Simulation summary

r2SCAN predicts that an O-vacancy–2H complex near the interface of an Al2O3 overlayer on GaN(0001) (Al2O3/GaN interface #1 (Ga-polar, (0001)), 4.8 Å on the amorphous Al2O3 side) (remark: one site in one model; not checked against measurements) has a binding energy (positive if bound) relative to 2 separate atoms of interstitial H 5.1 Å into the amorphous Al2O3 (Fermi level at the CBM of GaN) of 0.70 eV.